Calculated properties

bare Ru(0001), reaction HfCp2Cl2 → C10H9Cl2Hf* + H* (by C-H scission; HfCp2Cl2 = dichlorobis(cyclopentadienyl)hafnium) at a full inhibitor layer of bis(dimethylamino)dimethylsilane (bound by SiMe2(NMe2)2 → SiC6H17N2* + ½ H2; 1.9 per nm²), 1.57 nm² cell / r2SCAN+rVV10 (remark: not checked against measurements; the inhibitors move aside, over an unknown barrier) / final-state energy with products adsorbed, relative to reactants at infinite separation: -0.10 eV
reaction Co(tmeda)Cl* → CoCl* + tmeda* on Co/Si-terminated CoSi(100) precovered with 15.4 Si per nm², 1.56 nm² cell, tmeda: tetramethylethylenediamine / r2SCAN+rVV10//rev-vdW-DF2 (remark: this method puts whole depositions too far uphill; the surface itself rearranges; an adsorbed state may be short-lived; the layer rearranges into a higher form than its reference, and a lower one may exist; the layer is metastable; the slab's lower magnetic state isn't used) / reaction energy for separately adsorbed reactants and products: 0.23 eV
the reaction cyclo[CCHCH(O)CHCHCH]* + O* → cyclo[CCCH(O)CHCHCH]* + OH* on Mo(110) / r2SCAN+rVV10//rev-vdW-DF2 (remark: not checked against measurements) / reaction energy for separately adsorbed reactants and products: 0.99 eV
clean AlN(11-20) surface, reaction Zn (adatom) + Al (top layer) → Zn (top layer) + Al (adatom) (an adatom's exchange into the top layer), surface cell area 1.07 nm² / r2SCAN+rVV10 (remark: not checked against measurements) / reaction energy ΔE: 2.49 eV / ΔEr to the product at the lowest-energy site found: 1.93 eV
dissociation of adsorbed HCN into adsorbed CN and H on Ni(111) / rev-vdW-DF2 (remark: not checked against measurements) / reaction energy for separately adsorbed reactants and products: 0.07 eV
reaction Ta((CH3)3CN)(N(CH3)2)(NH)* → Ta((CH3)3CN)(N(CH3)2)* + NH* on N-terminated ε-TaN(10-11) / RPBE//rev-vdW-DF2 (remark: this method puts whole depositions too far uphill) / reaction energy for separately adsorbed reactants and products: 0.47 eV
the reaction CCHC(CHC)CHC* → CCHCCHC* + CHC* on Co(0001) / rev-vdW-DF2 (remark: not checked against measurements) / reaction energy for separately adsorbed reactants and products: 0.24 eV
bare (10-10)-oriented wurtzite ZnO substrate, reaction Hf(NEtMe)4 → Hf(NEtMe)3* + NEtMe* (dissociative adsorption), surface cell area 1.34 nm² / HSE06-D3(BJ)//r2SCAN+rVV10 (remark: not checked against measurements; charge probably enters the slab's conduction band, so it's sensitive to the k-mesh and method; other bonds change too) / energy change on going from the separated reactants to the product: -3.45 eV
dissociation of adsorbed CoH(PF₂)(PF₃)₂ into adsorbed Co(PF₂)(PF₃)₂ and H on the Al/Co-terminated CoAl(110) surface / optB88-vdW//rev-vdW-DF2 (remark: this method puts whole depositions too far uphill; the program warned about an electronic state) / reaction energy for separately adsorbed reactants and products: -0.19 eV
Si(100)-(2×1) slab fully H-capped at the dimers, one H per dimer atom, etch step (*Ge)(*Si)(*SiH)SiH + H(g) → (*Si)(*SiH)SiH2 + *Ge• (H• breaking the Si-Ge back bond, from the Si side; Ge in place of one of the site's Si neighbours), surface unit cell of 1.18 nm² / HSE06-D3(BJ)//r2SCAN+rVV10 with a ωB97M-V cluster correction (remark: not checked against measurements) / energy change from the separated reactants to the product: -1.14 eV
β-Si₃N₄(0001) with Si-H and NH surface densities of 6.0 and 6.0 nm⁻², reaction N-H* + HfCl4 → N-HfCl3* + HCl, 1.50 nm² surface unit cell / rev-vdW-DF2//r2SCAN+rVV10 (remark: not checked against measurements; the gaseous product is hardly bound there) / final-state energy with products adsorbed, relative to reactants at infinite separation: 0.86 eV
dissociation of adsorbed CH₂ into adsorbed CH and H on Ir(111) / r2SCAN+rVV10//rev-vdW-DF2 (remark: not checked against measurements) / reaction energy for separately adsorbed reactants and products: -0.85 eV
the reaction SiCH3* → CH3* + Si* on Ru/Si-terminated CsCl-type RuSi(110) / RPBE//rev-vdW-DF2 (remark: not checked against measurements) / reaction energy for separately adsorbed reactants and products: 1.21 eV
OH-terminated amorphous HfO₂ (6.7 OH nm⁻²), reaction O-H* + MoCl5 → O-MoCl4* + HCl at a full inhibitor layer of (dimethylamino)trimethylsilane (bound by SiMe3(NMe2) + H* → SiC3H9* + C2H7N; 2.5 per nm²), 1.19 nm² surface unit cell / optB88-vdW//r2SCAN+rVV10 (remark: not checked against measurements; a product has no bond to the surface, and might desorb; a surface atom is drawn up, over an unknown barrier; one patch of a glass that a learned potential made; the separated products may be too high) / reaction energy from the separated reactants to the separated products: -1.13 eV
cleavage of bromine from surface-bound TaBr₅, with TaBr₄ and Br both staying adsorbed, on Al₃Ta(110) terminated by aluminum / optB88-vdW//rev-vdW-DF2 (remark: this method puts whole depositions too far uphill) / reaction energy for separately adsorbed reactants and products: -1.17 eV
cleavage of hydrogen from surface-bound CH₃CHCH, with CH₃CCH and H both staying adsorbed, on RuAl(100) terminated by aluminum / optB88-vdW//rev-vdW-DF2 (remark: not checked against measurements; the program warned about an electronic state) / reaction energy for separately adsorbed reactants and products: 0.26 eV